Compound & Case & Method & Shortest distance from the molecule's O to the surface's Ru [Å] & Height of the precursor's Ru above the undisturbed layer's top heavy atom [Å] & Net Bader charge of the adsorbed molecule [e] \\
\hline
bare Ru(0001) & RuO4 adsorbed on a full inhibitor layer of 1,2,4-triazole (bound by triazole → C2H3N3*; 3.8 per nm²), less one molecule per cell,, 1.57 nm² cell & r²SCAN+rVV10 & 1.98 & 0.4 & -1.46 \\